First-principles data

Q: What does r²SCAN ΔSCF give for a Ga atom (neighbours O at 1.83, 1.84, 1.86 and 1.92 Å; nearest metal Zn at 2.95 Å; 2.43 Å from the defect) at interstitial H (charge +1; as a hydroxyl; nearest metals Ga at 2.4 Å, Zn at 2.5 Å, Ga at 2.7 Å, Ga at 2.8 Å and Zn at 2.8 Å) in amorphous Ga-Zn oxide (Ga:Zn = 2:1) (remark: not checked against measurements; a learned potential made the glass; without the cell's charged background, about 0.2 eV higher per unit of positive charge)?
A: The core-level Ga 2p binding-energy shift (relative to its element's mean in the defect-free film) is 0.61 eV.